First-principles data

Fe8V3Mg in R3m, rhombohedral was studied in r²SCAN-L (remark: doubtful), where its net spin moment equals 1.15 μ_B/atom.